DFT results

In the lab, ScAlO3 (Pnma) shows a density of 4.28 g/cm³ (perovskite). At the r²SCAN level, ScAlO3 in Pnma shows a ρ_calc of 3.87 g/cm3 and a cohesive energy of 6.79 eV atom⁻¹. According to r²SCAN+U, Na2Ni3O7 in P63/m has a calculated minimum direct energy gap of 1.23 eV. According to r²SCAN, the ZnF2(210) surface in Fm-3m has a bond length of adsorbed CO of 1.119 Å. According to PBEsol, LiRh5In4 in C2/m has a total magnetic moment per atom of 0.00 μB per atom. At the r²SCAN level, the W4CoB4(112) surface in C2/m (no spin) shows a work function φ of 4.90 eV. At the HSEsol level, Zn16Ge15BiSb31Se in P1 shows a formation energy per atom of -0.05 eV atom⁻¹. At the r²SCAN level, Y3Th2Sn3 in P6_3/mcm shows a formation energy per atom of -0.70 eV atom⁻¹. According to r²SCAN+rVV10, Ba3BiO5 in P2_1 has a mean atomic volume of 19.5 Å3/atom. According to r²SCAN, CaY7Ag2Si6As4 in R3m has a ρ_calc of 5.07 g/cm3, an energy relative to the most stable decomposition products of 29 meV/atom, a cohesive energy of 4.88 eV atom⁻¹ and a D(EF) of 0.16 per eV per atom. At the r²SCAN level, CaBiZnVO6 in Ama2 shows a formation energy per atom of -2.25 eV atom⁻¹. According to HSE06, GeSiO4 in P3_121 has a calculated bandgap energy of 6.51 eV. At the r²SCAN+U level, La12Mo11O36 in P1 shows a total magnetic moment per atom of 0.00 μB per atom. According to r²SCAN, CeCu3Al4O12 in Im-3 has a ρ_calc of 5.73 g/cm3, an energy relative to the most stable decomposition products of 26 meV/atom, a cohesive energy of 5.63 eV atom⁻¹ and a D(EF) of 0.68 per eV per atom. According to HSE06, AcVO3 in I4/mcm has a mean atomic volume of 12.5 Å3/atom. At the RPBE level, CaY7Ge8Te24 in R3 (remark: on (0001)) shows a zero-charge potential calculated with the RPBE functional of 0.84 V and an EDL capacitance calculated with the RPBE functional of 11.7 μF/cm². According to r²SCAN, Ag20Bi3RuF32 in I-4 (remark: the magnetic order is undecided) has a site magnetic moment (max.) of 3.43 μ_B, a μ_0M_s of 0.08 T and an energy by which FM order is favored over the best competing order of 0.0 meV per magnetic atom. At the r²SCAN+rVV10 level, Al2GeTe2 in P2_1/m shows a formation energy per atom of -0.36 eV atom⁻¹. According to r²SCAN, the TiFeCo(121) surface in Imma has a specific surface energy of 2.50 J/m². At the r²SCAN level, LiTi3O4 in Amm2 shows a mean atomic volume of 9.2 Å3/atom. At the HSE06 level, BiMg2O2(AsO4) in Pnma shows a calculated minimum direct energy gap of 4.83 eV and a calculated band gap with SOC of 4.44 eV. According to r²SCAN, La2HfN3 in P-3m1 has a surface energy γ of the lowest-energy face in its most stable termination of 0.77 J/m² and a work function Φ for the most stable facet and termination of 1.48 eV. At the r²SCAN+rVV10 level, OsGe20Te2 in P-3m1 shows a formation energy per atom of 0.03 eV atom⁻¹. According to r²SCAN, NaAlGeO4 in Pna21 has a formation energy per atom of -2.43 eV atom⁻¹. According to a learned potential, on a structure that the potential relaxed and DFT didn't, Sc3Zr6GaGe7Te in Pmmn has a MLIP-relaxed volume (no DFT relaxation) of 19.26 Å3/atom, a MLIP formation energy (MLIP-relaxed structure, no DFT relaxation) of -0.889 eV atom⁻¹ and a ML-potential decomposition energy (negative if stable, structure relaxed by the potential and not by DFT) of 32 meV/atom. At the r²SCAN+rVV10 level, KNbSe2 in P6_3/mmc shows a G of 43 GPa and an E-modulus of 106 GPa. According to HSE06, CsLa2PS2 in P-3m1 has a calculated minimum direct energy gap of 2.06 eV and a calculated band gap with SOC of 1.68 eV. According to r²SCAN, MgBe2Cl6 in Fdd2 has a calculated bandgap energy of 6.72 eV. According to r²SCAN, the YTiNb2S6(10-13) surface in P6_322 has a specific surface energy of 0.99 J/m². At the HSE06 level, breyite (CaSiO3) shows a calculated bandgap energy of 6.60 eV. According to r²SCAN, KCu3Rh6O12 in P-62m has a ρ_calc of 5.92 g/cm3, an energy relative to the most stable decomposition products of 29 meV/atom, a cohesive energy of 4.53 eV atom⁻¹ and a D(EF) of 0.46 per eV per atom. At the r²SCAN level, Sr4Ir6O19 in I23 shows a formation energy per atom of -1.56 eV atom⁻¹. According to r²SCAN+rVV10, AgS2 in P2_1/c has a formation energy per atom of 0.04 eV atom⁻¹.